Pu1 Rb1 S4 Si1 (P-1); r²SCAN+rVV10; electron mass (at 5° from [1−10]): 3.4 m_e; electron mass (at 3° from [110]): 47 m_e
Mg2 Ni1 O6 W1 (R3); r²SCAN+U; nearest neighbours (W–O): 1.88 Å; nearest neighbours (Mg–O): 2.00 Å; nearest neighbours (Ni–O): 2.02 Å